| formula | symmetry | case | method | remark | result | observed |
|---|---|---|---|---|---|---|
| indium gallium arsenide (In₂GaAs₃) | Imm2 | - | MACE-MPA-0 (machine-learned potential) | - | volume 27.7 Å3/atom | - |
| strontium ruthenium oxide (SrRuO₃) | Pnma | (001)-oriented surface, 8.4 Å film | PBE | - | E_surf 1.03 J/m2 | - |
| Ba2LaNbO6 | C2/m | (010) surface, 9.2 Å film | PBEsol | - | EA 2.49 eV | - |
| TiS2 | P-3m1 | sheet, 1 layer | r²SCAN+rVV10 | - | E_vac − E_VBM 5.90 eV | - |
| 2H-MoTe₂ | P6₃/mmc | 2D slab, 2 layers | LDA | - | cleaving energy 0.25 J/m2 | - |
| B2 CoAl | Pm-3m | (110) surface, 4.0 Å film | PBEsol | - | theoretical bandgap energy 0.00 eV | bulk CoAl (Pm-3m): band gap 0 eV (metallic, no gap) |
| LiYS2 | R-3m | neutral Cu interstitial, 28-atom cell | PBE | - | theoretical largest gap near E_F 1.634 eV; theoretical occupied-unoccupied gap 0.000 eV | - |
| L12 Pd₃La(111) surface | - | 9.6 Å film | PBE | doubtful: it includes the strain energy of another functional's geometry | E_surf 1.06 J/m2 | - |
| TiZrHf₂Sr₄O₁₂ | P4/m | - | PBEsol | doubtful: the cell and its end members may not have kept one structure | mixing energy relative to Sr₂HfTiO₆ and Sr₂HfZrO₆ in the P4/mbm structure 5.190 meV/atom | - |
| TiAl intermetallic | P6̄m2 | neutral interstitial N atom (Nᵢ), 36-atom cell | r²SCAN | - | maximum host-atom displacement 0.069 angstrom | - |
| PbCdSeTe | R3m | (11-20) surface, 8.7 Å film | PBE | - | EA 3.45 eV | - |
| γ-SnF₂ | P4₁2₁2 | - | PBEsol | - | a-axis lattice constant 5.051 angstrom; crystal density 4.985 g/cc | SnF2 (monoclinic, C2/c): density 4.85 g/cm³ |
| Zn₅Cd₅S₂Te₈ | P1 | neutral Zn vacancy defect (Vac_Zn) (site 5 of 5), 40-atom cell, from the pure elements | PBEsol | doubtful | formation energy 1.95 eV | - |
| Al₂ScGaB₂N₆ | Cm | - | vdW-DF-cx | - | conduction-band effective mass 1.68 mₑ | - |
| aluminum arsenide (AlAs) | Cmc2₁ | neutral As vacancy defect (Vac_As), under -1% of biaxial strain in the (10-10) plane, 32-atom cell | LDA | doubtful | cell spin magnetic moment 0.405 μ_B; largest atomic spin magnetic moment 0.021 μ_B | - |
| Zn₂SiO₄ phase II(110) surface | - | 7.5 Å film | PBE | doubtful: it includes the strain energy of another functional's geometry | E_surf 0.90 J/m2 | - |
| Ag₃In intermetallic | - | (111) slab, about 10 Å thick, with Cd for the outermost Ag | PBE | - | average nearest-neighbor distance 2.986 angstrom; separation of the outermost nuclei along the surface normal 8.181 angstrom; distance from a substituted site to the nearest host atom in the film 3.007 angstrom | - |
| silver palladium oxide (Ag₂PdO₂) | Immm | (010)-oriented surface, 11.4 Å film | LAK | doubtful: it includes the strain energy of another functional's geometry | E_surf 0.77 J/m2 | - |
| vacancy-ordered double perovskite SnCs₂Cl₆(111) surface | Fm3̄m | 6.0 Å film | LDA | - | EA 4.12 eV | - |
| hexagonal close-packed Ir | - | - | WC | - | electronic density of states near the Fermi level (within about 0.2 eV) 1.214 states/eV per atom; Fermi velocity averaged over the Fermi surface 5.161 10⁵ m/s | - |
| Co2AlPb2 | P-3m1 | - | EAM (force field) | - | lowest optical phonon frequency at Γ (imaginary shown as negative) 53.79 1/cm | - |
| Mg₃AsP | Cmme | - | PW91 | - | directionally averaged hole effective mass (harmonic mean) 0.480 mₑ | - |
| Pd6SiGe2 | P-6 | - | r²SCAN | doubtful: it includes the strain energy of another functional's geometry | mixing energy relative to Pd₂Si and Pd₂Ge in the P6̄2m structure 4.286 meV/atom | - |
| GeSi4C5 | P3m1 | Bi substituting for Si (site 2 of 4), 1 in 16 | PBE | - | a-axis lattice constant 3.162 angstrom; c lattice constant 12.94 angstrom; average distance from the impurity site to the 4 nearest atoms 2.187 angstrom; atomic volume change ΔΩ/Ω_0 3.393 % | - |